First-principles data

With PBEsol+DMFT at 600 K with U = 6 eV, paramagnetic, we obtain for Li4CoTiO6 (P2/m) (u: 6.0, double counting: following, kelvin: 600) a PM-state E_gap (DMFT) of 0.3 eV, a max. long-lived local moment mz (DMFT, PM phase) of 1.0 μB and a largest equal-time local moment ⟨m_z²⟩^(1/2) from dynamical mean-field theory (DMFT) of 1.53 μB.
Calculations on Cs2CdTe2 (Ibam) with PBE yield a density of 4.42 g cm⁻³, an E_hull (compound itself excluded from the hull) of -44 meV/atom and an E_coh of 2.32 eV/atom.
With r2SCAN+rVV10, we obtain for PtTe (R-3m) a density of 11.69 g cm⁻³, an E_hull (compound itself excluded from the hull) of -8 meV/atom, an E_coh of 4.68 eV/atom and a total density of states (TDOS) at EF of 0.44 per eV per atom.
With HSE06, we obtain for CsAgCl2 (I-4m2) an enthalpy of formation of -1.35 eV/atom.
With r2SCAN+rVV10, we obtain for RbYbBr3 (Pnma) an enthalpy of formation of -2.14 eV/atom.
Calculations on Rb2PoI6 (I4/m) with r2SCAN+rVV10 yield a density of 4.82 g cm⁻³, an E_hull (compound itself excluded from the hull) of -58 meV/atom and an E_coh of 2.37 eV/atom.
Calculations on Ti6Cu2Ag (Fmmm) (no spin) with r2SCAN+rVV10 yield a density of 6.13 g cm⁻³, an E_coh of 4.62 eV/atom and a total density of states (TDOS) at EF of 0.40 per eV per atom.
With r2SCAN+rVV10, we obtain for LiSiO(OH)3 (P1) a magnetization M of 0.00 Bohr magnetons per atom.
Calculations on cerium(IV) orthosilicate (I41/amd) with r²SCAN yield a theoretical min. direct gap of 1.87 eV.
With r²SCAN, we obtain for Na8Fe3S8 (C2) a magnetization M of 0.21 Bohr magnetons per atom.
With r²SCAN, we obtain for Gd6CoCuIn (Immm) a density of 8.08 g cm⁻³, an E_hull (compound itself excluded from the hull) of 11 meV/atom, an E_coh of 4.12 eV/atom and a total density of states (TDOS) at EF of 0.66 per eV per atom.
Calculations on Lu4Y2O9 (C2/m) with r2SCAN+rVV10 yield a magnetization M of 0.00 Bohr magnetons per atom.
Calculations on KAuBr2 (Pnma) with HSE06 yield a theoretical E_gap of 4.22 eV.
With PBE, we obtain for Sc5Rh (Cmcm) an enthalpy of formation of -0.31 eV/atom.
Calculations on Cs2Sr(O2)2 (I-42d) with PET-MAD, harmonic (on a structure that the potential relaxed and DFT didn't) yield a lowest zone-center optical phonon frequency (MLIP, imaginary shown as negative) of 43 cm^-1, a ML-potential frequency of the top Gamma-point phonon excluding the LO shift of 828 cm^-1, a lowest cell-doubling zone-boundary phonon frequency (MLIP, imaginary modes shown as negative) of 40 cm^-1, a wavenumber of the largest imaginary mode from a machine-learned force field (written as negative, 0 if absent) of 0 cm^-1, a phonon ω_max (MLIP) of 832 cm^-1 and an average phonon frequency from a machine-learning interatomic potential of 234 cm^-1.
Calculations on Rb2Li3AlO4 (Ibam) with r²SCAN yield a V/N of 13.2 Å3/atom.